| compound | space group | system | theory | remark | result | expt. |
|---|---|---|---|---|---|---|
| SrAg3 | Pnma, no. 62 | - | MACE-MPA-0 (machine-learned potential) | without LO-TO splitting | highest optical phonon frequency at Γ 142 cm^-1 | - |
| Pd8Cu | I4/mmm, no. 139 | - | HSE06 | - | ΔEf -0.07 eV atom⁻¹ | - |
| LuSiO | R-3m, no. 166 | - | HSE06 | - | lowest Γ-point phonon frequency excluding acoustic modes (imaginary reported as negative) 95.51 cm^-1 | - |
| Na2I3BrF2 | I4mm | - | r²SCAN | - | electron effective mass m* 1.05 m₀ | - |
| NaBaTiBiO6 | F-43m, no. 216 | - | MACE-MPA-0 (machine-learned potential) | - | lowest Γ-point phonon frequency excluding acoustic modes (imaginary reported as negative) -87.32 cm^-1 | - |
| β-cristobalite-type GeO2 | I-42d | - | PBEsol | - | stiffness matrix element C33 47.87 GPa; stiffness matrix element C44 18.05 GPa; Voigt-Reuss-Hill Poisson ratio ν_VRH 0.231; polycrystalline longitudinal sound velocity 3.732 km s⁻¹; transverse sound velocity vt of the polycrystalline aggregate 2.208 km s⁻¹; Debye temperature from elastic constants 288.4 K | GeO2 (amorphous): Poisson's ratio 0.214 (glass), transverse speed of sound 2.21 km/s (290 K); GeO2 (rutile, P42/mnm): longitudinal speed of sound 8.56 km/s (298 K), Debye temperature 773.3 K (293 K, from elastic constants, Hill average of single-crystal elastic constants, ultrasonic pulse) |
| Fe2V2O7 | C2/c | - | HSE06 | - | net magnetization 0.73 μ_B/atom | - |
| Mo2NiCo | P4/mmm, no. 123 | using the Mo2RhCo cell parameters | PBEsol | doubtful | average electron speed at the Fermi level 3.243 10⁵ m/s | - |
| Pd5Ag | C2/m, no. 12 | (001) in-plane biaxial strain of -1% | r²SCAN-L | - | D(E) averaged from about 0.2 eV below to about 0.2 eV above EF 1.653 states/eV per atom | - |
| GaAl5P5As | P3m1, no. 156 | (0001) in-plane biaxial strain of -3.6% | PET-OMAD-S (machine-learned potential) | - | E(ε) − E(0) 30.39 meV atom⁻¹; mean in-plane stress σ∥ (positive = tensile) -6.779 GPa | - |
| Ir4CuZnGa2 | P4/mmm | - | r²SCAN | - | cell volume per atom 13.5 Å^3/atom | - |
| ZrSSe | P63mc, no. 186 | - | r²SCAN | - | electron effective mass m* 0.70 m₀ | - |
| C15 CaRh2 | - | - | r²SCAN+rVV10 | - | cell volume per atom 17.5 Å^3/atom | - |
| Sn3Sb2Se6 | P-31m, no. 162 | - | rev-vdW-DF2 | doubtful: it includes the strain energy of another functional's geometry | ΔEf -0.32 eV atom⁻¹ | - |
| La2Se2HF | P-6m2, no. 187 | - | DD-r²SCANH | - | calculated lowest direct bandgap 3.355 eV | - |
| SrTeWO6 | P3 | on the lattice of BaTeWO6 | HSE06 | - | electron effective mass m* 1.79 m₀ | - |
| GdCoPbSi2 | Aem2, no. 39 | 10 GPa | r²SCAN | - | net magnetization 1.39 μ_B/atom | - |
| Co2Ni9As | P4/mmm, no. 123 | - | PBEsol+SOC | - | net magnetization 0.65 μ_B/atom | - |
| wurtzite ZnTe | - | (10-10) in-plane biaxial strain of -1.6% | r²SCAN | - | hole effective mass (harmonic mean over directions) 0.296 m₀; E(ε) − E(0) 4.729 meV atom⁻¹; mean in-plane stress σ∥ (positive = tensile) -1.638 GPa | unstrained ZnTe (zincblende, F-43m): hole mass 0.65 m_e |
| BiVSe4 | Pnna | on the lattice of BiTaSe4 | PBEsol | - | nearest-neighbor distance averaged over all atoms 2.504 Å; mean bond length between the V site and its 6 nearest neighbours 2.521 Å | - |
| InBN2 | P3m1, no. 156 | using the GaBN2 cell parameters | PBEsol | without LO-TO splitting | highest optical phonon frequency at Γ 1395 cm^-1 | - |
| BaBi2HfO6 | R3, no. 146 | - | r²SCAN | - | median energy of optical transitions 6.560 eV | - |
| MnRhNiZn | Pmmm, no. 47 | - | LDA | - | lowest Γ-point phonon frequency excluding acoustic modes (imaginary reported as negative) 99.75 cm^-1 | - |
| Ni4P2O9 | Pnma | - | r²SCAN | - | lowest Γ-point phonon frequency excluding acoustic modes (imaginary reported as negative) 51.21 cm^-1 | - |